Simulation summary

We ran HSE06 ΔSCF on r2SCAN geometries on Mg on the Hf site (Mg_Hf) in monoclinic HfO2 (P21/c, monoclinic) (charge 0, atom: Hf with 6 O at 2.04 to 2.20 Å, 3.7 Å from the defect) (remark: such values missed their lab check, which had only other elements; the frozen core may make Hf's shifts 10 to 20% too large) and found that its Hf 4f core-level shift relative to the perfect crystal is 0.11 eV.

We ran RPBE//r2SCAN+rVV10 on the reaction B(C2H5)2* → BC2H5* + H* + C2H4(g) (β-hydride elimination; the group's β H atom goes to a surface Si atom that is two bonds from its site) at the two atoms of one dimer (Si-B(C2H5)2 and Si-H) on otherwise clean Si(001)-2×1 (2.36 nm² cell) (remark: not checked against measurements) and found that its reaction energy including product desorption is 1.99 eV.

We ran LAK on r2SCAN geometries on a Zn atom (bonded to 4 O at 1.90 to 2.04 Å) in underdense amorphous InGaZnO4 of density 5.53 g/cm³ (undefected host, quenched structure no. 1) (remark: such values missed their lab check; a learned potential made the glass) and found that its electric quadrupole interaction constant C_Q(⁶⁷Zn) is -20.0 MHz.

We ran ωB97M-V//PBE0-D3(BJ) on the gas-phase reaction Pt(tfac)2 → Pt(tfac) + tfac (tfac: trifluoroacetylacetonato) (remark: not checked against measurements) and found that its bond dissociation enthalpy (BDE) at 298 K is 454.9 kJ/mol, its ΔG (298 K, 1 bar) is 382 kJ/mol, its ΔG (500 K, 1 bar) is 331 kJ/mol and its ΔG (700 K, 1 bar) is 280 kJ/mol.